DFT results

r2SCAN+U predicts that Li3Mn4O8 (space group P2) has a volume of 9.4 Å³/atom.
BEEF-vdW gives MnScO2F (space group Cc) a formation energy of -2.85 eV/atom.
r²SCAN gives VReB2 (space group Amm2) a volume of 9.4 Å³/atom.
HSE predicts that Li3NbO4 (space group P-43m) has a calculated least direct gap of 7.17 eV, a density of 3.25 g/cm³ and an energy above competing phases of 31 meV/atom.
r2SCAN+rVV10 predicts that Y3AgRh2Te4 (space group I-42d) has a shear modulus of 38.9 GPa and a Young's modulus of 101 GPa.
r²SCAN gives Na2OsTaO6 (space group P21/c, #14) a density of 7.55 g/cm³ and a cohesive energy of 5.70 eV/atom.
r2SCAN+U predicts that RbCrCl3 (space group I4/mcm, #140) has a density of 3.18 g/cm³ and an energy above competing phases of 6 meV/atom.
r2SCAN+U predicts that Ag2Cr3O10 (space group P1) has a calculated band gap of 1.37 eV.
r2SCAN+U gives CoAsO4 (space group Imma, #74) a calculated band gap of 1.66 eV.
r²SCAN predicts that trimanganese dinitride (space group P63/mmc, #194) has a density of 5.49 g/cm³, an energy above competing phases of 155 meV/atom, a cohesive energy of 4.28 eV/atom and a states at Fermi level of 0.18 per eV per atom.
r²SCAN gives AgZnVO4 (space group Cc) a density of 4.81 g/cm³, an energy above competing phases of 44 meV/atom and a cohesive energy of 4.68 eV/atom.
r²SCAN gives Li2Cu3Al (space group P4/mmm) (element: H) a mean binding energy of the H that fills it of 0.53 eV.
r²SCAN gives Cs4PtCN2 (space group C2/m, #12) a formation energy of -0.38 eV/atom.
r²SCAN gives Co5O4(PO4) (space group I-4m2, #119) a volume of 10.0 Å³/atom.
r2SCAN+U predicts that Li2FeCrO4 (space group I-4m2, #119) has a calculated band gap of 2.41 eV.
r²SCAN predicts that La3SiBi2 (space group Cmcm, #63) has a formation energy of -1.04 eV/atom.
r²SCAN predicts that RbMn3CrS4 (space group P2) has a formation energy of -1.09 eV/atom.
rev-vdW-DF2 predicts that Th2SeS3 (space group Pmn21, #31) has a magnetic moment of 0.00 μB/atom.
DD-r2SCANH predicts that Be5(BF4)2F8 (space group C2, #5) has a calculated band gap of 14.76 eV.
r2SCAN+rVV10 gives RbMnN2 (space group Fd-3m) a formation energy of -0.40 eV/atom.
r²SCAN predicts that KBiIn2O6 (space group C2/m, #12) has a bulk modulus of 49 GPa.
a learned potential, on a structure that the potential relaxed and DFT didn't gives CaBeVN3 (space group Cc) a volume by a learned potential, on a structure that it relaxed and DFT didn't of 11.35 Å³ per atom, a formation energy by a learned potential, on a structure that it relaxed and DFT didn't of -1.042 eV per atom and an energy above rivals by a learned potential, on a structure that it relaxed and DFT didn't of 106 meV per atom.
r²SCAN predicts that LuAuSb (space group P63/mmc) has a density of 11.44 g/cm³, an energy above competing phases of 34 meV/atom, a cohesive energy of 4.27 eV/atom and a states at Fermi level of 0.05 per eV per atom.
GGA-PBE predicts that CrPSe2S (space group Fdd2, #43) has a volume of 22.6 Å³/atom.
r²SCAN gives H2Cl2O5 (space group P1, #1) a formation energy of -0.21 eV/atom.
r²SCAN gives Cs2AgGaC6 (space group Amm2) a volume of 22.8 Å³/atom.
HSE gives HgPd2Se3 (space group P-3m1, #164) a calculated band gap of 0.00 eV.
GGA-PBE predicts that indium zinc sulfide (space group P63mc, #186) has a formation energy of -0.58 eV/atom.
r²SCAN gives SrCu2Sn2 (space group I4/mmm, #139) a volume of 22.5 Å³/atom.
rev-vdW-DF2 predicts that LiPO2F2 (space group P-421m) has a calculated excess of a free layer's least direct gap over its band gap of 0.12 eV, a depth of a free layer's highest filled level below the vacuum's of 8.34 eV, a step in the vacuum level across a free layer of 0.00 eV, a calculated excess of a free layer's band gap over the crystal's of 0.19 eV and a net moment of a free layer of 0 μB per nm².
r2SCAN+rVV10 predicts that Na2FeSe2 (space group Ibam, #72) has a calculated least direct gap of 1.33 eV.
r²SCAN gives Cs3Cu2O3 (space group I4/mmm, #139) a volume of 25.4 Å³/atom.